Simulation summary

crystal & space group & system & theory & remark & surface energy [J/m²] \\
\hline
Hf$_{5}$NbC$_{6}$ & C2/m & (010) slab, 14.7 Å film & PET-MAD-S 1.6 (machine-learned potential) & - & 3.72 \\
rock salt tin monoarsenide & Fm$\bar{3}$m & (001) slab, 11.4 Å film & RPBE+D3 & doubtful: it includes the strain energy of another functional's geometry & 0.54 \\
InGaSb$_{2}$ & P3m1 & (11$\bar{2}$0) slab, 6.7 Å film & r²SCAN & doubtful: it includes the strain energy of another functional's geometry & 0.42 \\
rock salt scandium(III) nitride & - & (110) slab, 4.7 Å film & GGA-PBEsol & - & 3.27 \\
PtPdZn2 & Cmcm & (010) surface, 8.1 Å film & GGA-PBEsol & - & 1.71 \\
WMoGe$_{2}$Si$_{2}$ & Cmmm & (010) slab, 12.1 Å film & PET-MAD-S 1.6 (machine-learned potential) & - & 1.58 \\
wurtzite cadmium monosulfide & P6$_{3}$mc & (10$\bar{1}$0) slab, 10.9 Å film & Stillinger-Weber (force field) & - & 0.80 \\
MgZnO$_{2}$ & P3m1 & (11$\bar{2}$0) slab, 6.5 Å film & PET-OMat-S (machine-learned potential) & - & 1.12 \\
CoPdGeSi & P2$_{1}$ & (100) slab, 9.4 Å film & GGA-PBE & doubtful: it includes the strain energy of another functional's geometry & 0.85 \\
LiHg$_{3}$ & P6$_{3}$/mmc & (0001) slab, 7.2 Å film & r²SCAN & - & 0.46 \\
NiIn2 & I4/mcm & (101) surface, 6.3 Å film & PET-OMat-S (machine-learned potential) & - & 0.67 \\
tetragonal tungsten silicide & I4/mmm & (001) slab, 15.6 Å film & r²SCAN & doubtful: it includes the strain energy of another functional's geometry & 2.65 \\